At the rev-vdW-DF2 level, atomic O on the Si-terminated NbSi2(10-12) surface (1.0 O atoms/nm², most stable site) shows a height of O above the clean surface's top atoms of -0.06 Å, a distance from O to the nearest Si of 1.72 Å, a distance from O to the nearest Nb of 2.11 Å and a Bader charge of O of -1.38 e. According to r2SCAN ΔSCF on r2SCAN+rVV10 geometries, an N atom (in C4H12N2Si; bonded to 2 C and Si; N-C 1.38 to 1.46 Å, N-Si 1.74 Å) of the adsorbed product of the step O-SiH(NMe2)2* + H → O-SiH(NMe2)(NMeCH2)* + H2 (earlier: SiH(NMe2)3 binds at O-H and loses NMe2 as HNMe2) on silanol-terminated SiO2 (α-cristobalite, (101) face) with 4.9 single ≡Si–OH sites per nm² (adsorbate coverage of 0.61 per nm²) (remark: its lab check passed, but had no case like this; the product may have lower forms) has a core-level N 1s binding energy (from the vacuum level of the adsorbate-free surface, calibrated to one measured line) of 404.76 eV. At the r2SCAN-D4//ωB97X-D3(BJ) level, the gas-phase ion-pair formation e⁻ + Hf(CH2tBu)Cl3 → HfCl3⁻ + CH2tBu⁺ (rearranged) + e⁻ (remark: not checked against measurements) shows a thermochemical threshold energy at 0 K of 8.43 eV. According to DFT (LDA), P42/nmc tetragonal Hf0.5Zr0.5O2, Mg on 3.12% of cation sites, compensating O vacancies on 1.56% of O sites (on a (001) polar-phase template at 0% epitaxial strain, in its own energetically favored orientation, one Zr16Hf15MgO63 quasirandom configuration) (remark: not checked against measurements; the cell is held, and may deform if free) has a mean optical permittivity of 5.29. At the transition-state theory on r2SCAN+rVV10 level, bis(diethylamino)silane adsorbed on a full inhibitor layer of (dimethylamino)trimethylsilane (bound by SiMe3(NMe2) → SiC5H14N* + ½ H2; 2.0 per nm²), less one molecule per cell, on W(110) (clean surface) (cell footprint 1.48 nm², gas pressure set to 10 Pa) (remark: not checked against measurements; with estimated vibrations) shows a log10 of the equilibrium fractional coverage by the intact molecule, ignoring reactions (250 °C) of 0.0. According to r2SCAN+rVV10, rock salt Al0.75Sc0.25N with Ga on 50% of the cation sites (stress-free, one quasi-random Ga24Sc12Al12N48 cell) (remark: this method missed its lab check) has an energy relative to the wurtzite phase of 383.1 meV per formula unit. According to DFT (r2SCAN), a Zn atom (bonded to 5 O; to 4 O without the defect; 3.95 Å from the defect) at interstitial H (charge +1; as a hydroxyl; nearest metals Zn at 2.3 Å, Zn at 2.4 Å, Ga at 2.5 Å, In at 2.9 Å and In at 2.9 Å) in amorphous oxide with a metal composition of In:Ga:Zn = 2:1:3 (remark: such values missed their lab check; a learned potential made the glass) has a quadrupole coupling C_Q of ⁶⁷Zn of -9.5 MHz and a field-gradient asymmetry η of 0.86. According to DFT-PBEsol, tetragonal (P42/nmc) HfO2 with La on 6.25% of the cation sites and Mo on 3.12% of the cation sites (stress-free, one quasi-random Hf29La2MoO64 cell) (remark: not checked against measurements; the tetragonal cell is distorted, and is tetragonal only on average) has a mean optical permittivity of 5.27. At the LAK on r2SCAN geometries level, a Ga atom (neighbours O at 1.87, 1.88, 1.91 and 2.05 Å; nearest metal Ga at 2.75 Å; 1.94 Å from the defect) at an O vacancy holding one H (charge 0; as H on metal; the missing O was bonded to 3 Ga; nearest metals Ga at 1.8 Å, Ga at 1.9 Å, Ga at 2.1 Å, Ga at 3.1 Å and Ga at 3.3 Å) in amorphous Ga2O3 (remark: not checked against measurements; a learned potential made the glass; the isotropic part lacks core polarization; this form is never the stable one in HSE06) shows an isotropic ⁶⁹Ga hyperfine coupling of 843 MHz, a principal ⁶⁹Ga hyperfine value (smallest in size) of 807 MHz, a principal ⁶⁹Ga hyperfine value (middle in size) of 810 MHz and a principal ⁶⁹Ga hyperfine value (largest in size) of 911 MHz. At the HSE06 on r2SCAN+rVV10 geometries level, a free-standing (001) film of 2 cation layers cut from polar orthorhombic (Pca21) HfO2 (polar axis c, bare, faces named by its polarization as cut) (remark: not checked against measurements; the film left that phase as it relaxed, and what it became depends on the search; the k-mesh can miss a band edge) shows an ionisation energy (polarization's positive face) of 8.29 eV, an ionisation energy (polarization's negative face) of 8.29 eV, an electron affinity (polarization's positive face) of 2.36 eV, an electron affinity (polarization's negative face) of 2.36 eV and a calculated band gap (counting any surface states) of 5.9 eV. According to scalar-relativistic Hartree-Fock, an isolated pair of neutral Br and Hf atoms (lowest electronic state found, head-on collision, by centre-of-mass energy) (remark: not checked against measurements) has a distance of closest approach (at 300 eV) of 0.916 Å, a distance of closest approach (at 1000 eV) of 0.675 Å and a distance of closest approach (at 3000 eV) of 0.499 Å. At the rev-vdW-DF2 level, sigma-Nb2Al (remark: not checked against measurements) shows a harmonic free energy of formation at 200 °C of -0.256 eV/atom, a harmonic free energy of formation at 300 °C of -0.250 eV/atom and a harmonic free energy of formation at 400 °C of -0.245 eV/atom. At the HSE06 on r2SCAN geometries level, As on N's site at the prismatic stacking fault on (11-20) in GaN (P63mc) (with a shift of 1/2[1-101], charge 0) (remark: not checked against measurements) shows a segregation energy (on the site nearest the fault plane, negative if bound) of -0.393 eV. At the rev-vdW-DF2//r2SCAN+rVV10 level, the removal of one surface atom as Pt(g) on Pt(111) surface carrying 1.2 adsorbed iodine atoms per nm², with no termination before adsorption (simulation cell with a 0.80 nm² cross-section parallel to the surface) (remark: not checked against measurements; an upper bound; r2SCAN+rVV10's magnetism here may be an artefact) shows a removal energy (at the easiest site found, with any ligands taken from the surface) of 6.80 eV. According to scalar-relativistic PBE0, the Ga–Bi pair (neutral atoms, isolated) (lowest-energy state found, classical scattering from the repulsive branch, as a function of c.m. collision energy) (remark: not checked against measurements) has a momentum-transfer cross section (at 100 eV) of 4.85 Å², a momentum-transfer cross section (at 300 eV) of 3.17 Å², a momentum-transfer cross section (at 1000 eV) of 1.82 Å² and a momentum-transfer cross section (at 3000 eV) of 1.00 Å². At the HSE06 on r2SCAN geometries level, an O vacancy holding two H (charge +1; as one H on metal and a hydroxyl; the missing O was bonded to 3 Ga; nearest metals Ga at 1.8 Å, Ga at 1.9 Å, Ga at 2.3 Å, Zn at 2.8 Å and Ga at 3.0 Å) in amorphous Ga-Zn oxide (Ga:Zn = 5:1) (remark: not checked against measurements; a learned potential made the glass; this form is never the stable one in HSE06) shows a standard deviation of the whole ESR pattern from In, Ga and H hyperfine splittings of 121.2 mT, a standard deviation of the whole ESR pattern from In, Ga and H hyperfine splittings (without the nucleus that adds most) of 4.5 mT and a participation ratio of the spin (as a share of a cell of about 170 atoms) of 0.024. According to DFT-PBEsol, the band of the rock of CH3 bonded to N (the highest in wavenumber of 3 such; 3 modes per cell) at the reacting site after the step N-H* + Hf(NMe2)4 → N-Hf(NMe2)3* + HNMe2 on AlN(10-10) with 1 ML NH2 atop surface Al and 1 ML H atop surface N (one per site) (cell covering 0.9 square nanometres) (remark: not checked against measurements; the product may have lower forms) has an infrared intensity (per cell, field normal to the surface) of 14 km/mol. At the rev-vdW-DF2 level, CH3CO(a) → CH3C(a) + O(a) on the Cu(111) facet shows a C-O distance in the transition state (breaking bond) of 2.00 Å, a magnitude of the transition state's imaginary frequency (rigid slab) of 377 cm-1, a net Bader charge on the adsorbate in the transition state of -1.05 e and a zero-point correction to the forward barrier of -0.06 eV. At the DFT (r2SCAN) level, an O atom (neighbours Ga at 1.88 Å (which has 5 O), Zn at 2.00 Å (4 O), In at 2.12 Å (6 O); 2.57 Å from the defect) at an O vacancy holding two H (charge +1; as two H on metals; the missing O was bonded to 4 Zn; nearest metals Zn at 1.8 Å, Zn at 1.9 Å, Zn at 1.9 Å, Zn at 2.1 Å and Ga at 3.5 Å) in amorphous oxide with a metal composition of In:Ga:Zn = 5:1:6 (remark: a learned potential made the glass; the structure isn't a minimum in HSE06; this form is never the stable one in HSE06) shows a net s spin on the atom (in its PAW sphere) of 0.002 electrons and a net p spin on the atom (in its PAW sphere) of 0.061 electrons. At the B3LYP-D4/C-PCM with 12 explicit outer waters level, aqueous [Ru(HO2)(OH)3(H2O)2] (octahedral, triplet, ligand bound by 1 O, protonated at O; ligand, in any protonation state: peroxide) shows a mean bond length from Ru to the ligand's O of 1.917 Å, a mean bond length from Ru to hydroxide of 1.966 Å, a mean bond length from Ru to water of 2.106 Å, a number of hydrogen bonds donated to the outer waters of 6 and a number of hydrogen bonds accepted from the outer waters of 6. At the r2SCAN+rVV10 level, polar orthorhombic (Pca21) HfO2 with Zr on 75% of the cation sites, with the dopants filling adjacent cation planes in turn, normal to the polar phase's c axis (stress-free, Zr24Hf8O64 cell, uniform polarization reversal through the tetragonal structure) (remark: not checked against measurements) shows a switching barrier of 51.1 meV per formula unit, an energy of the reversed state relative to the start, with the dopants left in place of 0.0 meV per formula unit and a spontaneous polarization (half the charge switched along c) of 53.7 μC/cm². According to TASK on r2SCAN+rVV10 geometries, a metal-ferroelectric-metal stack of (001)-oriented P4mm KNbO3 and Ag(001) electrodes at zero bias (17 cation planes thick, ending in NbO2, fcc Ag strained to fit the film, abrupt single-domain model, polarity named as it started) (remark: the same calculation in HSE06 missed its lab check; the film lost most of its polarization as it relaxed; sensitive to the k-mesh; carriers spilled into the film in r2SCAN+rVV10, so barriers and fields reflect a pinned band edge, not the interface; rough, as the potential in the film isn't linear) has an electron barrier (interface that the polarization points away from) of -0.45 eV, an electron barrier (interface that the polarization points toward) of -0.40 eV, a hole barrier (interface that the polarization points away from) of 2.85 eV and a hole barrier (interface that the polarization points toward) of 2.80 eV. At the hybrid DFT (HSE06) level, a vacancy of Si in zinc-blende SiGe (F-43m) (an ordered alloy, charge +1, spin 1/2, about C3v symmetry, nucleus: Si with 4 Ge at 2.40 Å, 4.68 Å from the atom with the most spin, mean of 3 alike) (remark: sensitive to the k-mesh; the isotropic part lacks core polarization) shows a principal ²⁹Si hyperfine value (smallest in size) of 2.34 MHz, a principal ²⁹Si hyperfine value (middle in size) of 3.09 MHz and a principal ²⁹Si hyperfine value (largest in size) of 3.41 MHz. At the ωB97M-V/SMD//B3LYP-D4 with no outer waters level, the aqueous conversion of [Co(H2P2O7)(H2O)4] (octahedral, quartet, ligand bound by 2 phosphoryl O, protonated at phosphoryl O ×2) to [Co(H2P2O7)(H2O)5] (octahedral, quartet, ligand bound by 1 phosphoryl O, protonated at phosphoryl O ×2) (balanced by liquid water; ligand, in any protonation state: pyrophosphate) (remark: not checked against measurements) shows a standard Gibbs energy change at 25 °C of 11.0 kJ/mol.